crystal  symmetry  system  functional  remark  result
RhPt3  R-3m  (11-20)-oriented surface, 5.5 Å film  r²SCAN  -  density of states N(E) averaged over approximately E_F ± 0.2 eV 1.684 states/eV per atom
PtPd3  I4/mmm  (100)-oriented surface, 5.8 Å film  r2SCAN+SOC  -  work function Φ 5.18 eV
NiCu  P63/mmc  (10-10) surface, 6.4 Å film  PBEsol  -  density of states N(E) averaged over approximately E_F ± 0.2 eV 1.029 states/eV per atom; DOS spin polarization near E_F -57.38 %; largest on-site spin moment 0.534 Bohr magnetons
VCo2NiSi5  P3m1  (11-20)-oriented surface, 3.8 Å film  r²SCAN  -  density of states N(E) averaged over approximately E_F ± 0.2 eV 0.600 states/eV per atom
In2PSb  C2  -  HSE06  -  min. internuclear distance 2.567 Å
CoAu2Sn4  P-1  -  r²SCAN  -  theoretical E_gap 0.00 eV
Mg2Zr2Zn  I4/mmm  -  HSE06  -  theoretical E_gap 0.00 eV
Ti5WRu4  P4/mmm  (101)-oriented surface, 9.0 Å film  r²SCAN  -  average nearest-neighbor distance 2.548 Å; slab thickness between the outermost nuclei 8.197 Å; min. internuclear distance 2.441 Å
Ga2TeSe  Pnma  -  PET-OMat-S+D3(BJ) (machine-learned potential)  -  mean atomic volume 27.5 Å^3/atom
MgTl2SiTe4  I-42m  -  TM  doubtful: it includes the strain energy of another functional's geometry  formation energy per atom -0.40 eV/atom
BaNi3Ga2  P-1  -  SevenNet-l3i5 (machine-learned potential)  doubtful  mean atomic volume 19.2 Å^3/atom
Zr3SeTe5  P3m1  neutral H_i defect, 36-atom cell  LDA  -  density of states N(E) averaged over approximately E_F ± 0.4 eV 0.306 states/eV per atom
Cs2PdTe2  Immm  -  HSE06  -  theoretical E_gap 1.29 eV
WCrB  Immm  (100)-oriented surface, 4.6 Å film  HISS  -  density of states N(E) averaged over approximately E_F ± 0.2 eV 0.351 states/eV per atom
TaCuZn2  P4mm  (110)-oriented surface, 7.9 Å film  r²SCAN  -  average nearest-neighbor distance 2.569 Å; slab thickness between the outermost nuclei 6.260 Å; min. internuclear distance 2.483 Å
NbNi2Te2Se  P-1  neutral Se-on-Nb antisite, 36-atom cell, from the pure elements  r2SCAN+rVV10  -  formation energy 3.14 eV
Rb4I3BrF4  Amm2  -  r²SCAN  -  directional harmonic mean hole mass ⟨1/m_h*⟩⁻¹ 1.301 m0; excess enthalpy over a mechanical mixture of I4/mmm RbIF and I4/mmm RbBrF -6.225 meV atom⁻¹
Rb2AsP2  Fmmm  neutral v_P defect, 30-atom cell  MS1  -  net spin magnetisation per cell 1.004 Bohr magnetons; largest on-site spin moment 0.153 Bohr magnetons
Mn2SSe2  R-3m  two-dimensional crystal, 2 layers  HSE06  -  theoretical E_gap 0.00 eV
V4Ni5  I4/mmm  Zn_Ni defect (next to 8 Ni and 4 V), 1 in 15  BEEF-vdW  doubtful: it includes the strain energy of another functional's geometry  substitution energy 0.24 eV
Ca4ZnCu5Al2  Amm2  -  r²SCAN  -  polycrystalline shear wave velocity 2.892 km/s; Debye temperature from elastic constants 362.9 K
Mg5MnS6  C2/m  neutral v_Mg defect (site 2 of 3), 36-atom cell, from the pure elements  r2SCAN+rVV10  -  formation energy 4.18 eV
CdZn2SSe2  I-4m2  Br substituting for Se, 1 in 10  r²SCAN  -  lattice parameter a 4.047 Å; lattice parameter c 17.59 Å; average distance from the dopant site to its 4 nearest neighbors 2.765 Å; relative change in volume per atom 2.308 %
Li2NiO2  -  (0001) film, about 10 Å thick, with Ag for the outermost Li  r²SCAN  -  net magnetic moment μ 0.37 μ_B/atom
Hf6C5  R-3m  neutral v_Hf defect (site 2 of 3), 33-atom cell  PBEsol  -  density of states N(E) averaged over approximately E_F ± 0.4 eV 0.347 states/eV per atom
Ga2Sn2Bi  P4/mbm  (100) surface, 12.8 Å film  MS1  doubtful  density of states N(E) averaged over approximately E_F ± 0.2 eV 0.379 states/eV per atom
RuCo2Ni2  C2/m  -  r²SCAN  -  lattice parameter a 8.395 Å; unit cell dimension b 2.496 Å; lattice parameter c 6.191 Å; theoretical density 9.844 g/cm^3; average nearest-neighbor distance 2.461 Å; conventional-cell β 119.0 °
TiPt3SSe7  Cm  -  HSE06+D3(BJ)  -  theoretical largest gap near E_F 0.315 eV; theoretical HOMO-LUMO gap 0.315 eV
W4Mo3  R3m  -  PET-OMat-S (machine-learned potential)  -  arithmetic mean of the Voigt and Reuss shear moduli 132.1 GPa; VRH-averaged elastic modulus E 341.6 GPa; elastic stiffness constant C11 445.8 GPa; elastic stiffness constant C12 184.0 GPa; elastic stiffness constant C13 193.8 GPa; elastic stiffness constant C33 437.5 GPa
Lu6In2O  Fm-3m  -  MACE-MPA-0 (machine-learned potential)  -  arithmetic mean of the Voigt and Reuss shear moduli 33.36 GPa; VRH-averaged elastic modulus E 84.07 GPa; elastic stiffness constant C11 92.65 GPa; elastic stiffness constant C12 41.27 GPa; elastic stiffness constant C44 39.73 GPa; largest normal-mode wavenumber at the simulation cell's Brillouin-zone center 247.5 1/cm
NbNi  P4/mmm  (110)-oriented surface, 3.8 Å film  PBEsol  -  work function Φ 4.05 eV
CaSb  R3m  (11-20) surface, 7.2 Å film  r²SCAN  -  γ_surf 0.77 J/m^2